First-principles data

With PET-OMat-S (machine-learned potential), we obtain for a neutral N vacancy (site 1 of 2) in Hf5CN4 (space group R-3m) (30-atom cell, from the pure elements) a defect formation energy of 3.39 eV.